Calculated properties

- the reaction BHCl* → BCl* + H* on Rh(100): rev-vdW-DF2 (remark: this method missed its lab check; the saddle is mainly another motion than the bond's breaking) forward barrier E_a,fwd, referenced to the adsorbed reactant 0.16 eV